Computed values

Compound, Case, Method, Remark, Surface stress along the cell's 5.16 Å edge (positive if tensile) [N/m], Surface stress perpendicular to the cell's 5.16 Å edge (positive if tensile) [N/m], Magnitude of the shear surface stress along the cell's 5.16 Å edge [N/m]
freestanding (010)-oriented antipolar Pbca ZrO₂ thin film with a thickness of 6 cation layers, "indexed on a 10.1 × 5.3 × 5.1 Å cell, at +1.5% biaxial strain, bare", r²SCAN+rVV10, not checked against measurements; it may have no barrier to the lower form; only metastable, -2.07, -3.76, 0.01